Calculated properties

Task: estimate the HSE06 ΔSCF on r2SCAN geometries result for a defect pair of an oxygen monovacancy and hydrogen at an interstitial site in monoclinic HfO2 in P21/c, monoclinic (charge +1, on the O site with 3 Hf at 2.04 to 2.14 Å, atom: O with 4 Hf at 2.13 to 2.30 Å, 2.4 Å from the defect) (remark: such values missed their lab check; the H fills the vacancy).
Answer: core-level O 1s binding-energy shift (relative to the same site in the perfect crystal) 0.46 eV and core-level O 1s binding-energy shift (relative to the mean over O's sites in the perfect crystal) 0.72 eV